## Σ9(221)[1-10] STGB in CsCl-type NiAl with Mn substituted for Al, GB solute coverage = 1.35 atoms nm⁻²
LDA results
remark: a lower structure may exist
magnetic moment of the Mn solute: 3.12 μB

## manganese at a Σ7 (321)[-111] symmetrical tilt grain boundary in face-centered cubic copper, substitutional at Cu site, 4.18 solute atoms/nm²
LDA results
remark: the solute changed the boundary's structure
magnetic moment of the Mn solute: 3.69 μB

## Mn-decorated Σ9 (221)[1-10] symmetric tilt grain boundary in fcc Rh, substitutional at Rh site, 2.31 solute atoms/nm²
GGA-PBEsol results
magnetic moment of the Mn solute: 3.06 μB

## Mn-for-Ni substitution at the (011) twin boundary of MnP-structure NiSi, GB solute coverage = 1.51 atoms nm⁻²
r²SCAN results
remark: the functionals differ on the solute's moment
magnetic moment of the Mn solute: 1.51 μB

## fluorite CoSi₂ Σ9 (221)[1-10] symmetric tilt grain boundary with Mn replacing Si, GB solute coverage = 0.79 atoms nm⁻²
LDA results
remark: the functionals differ on the solute's moment
magnetic moment of the Mn solute: 0.00 μB